r2SCAN+rVV10 predicts that an I atom (bonded to H, and to Ti of the surface) of intact adsorbed HI on pristine TiN (100) facet (coverage 0.86 per nm²) (remark: at best metastable, as a reacted form is lower) has a bond length I-H of 1.64 Å, a bond length I-Ti (to the surface) of 3.25 Å and a height above the adsorbate-free surface's top heavy atom of 2.9 Å.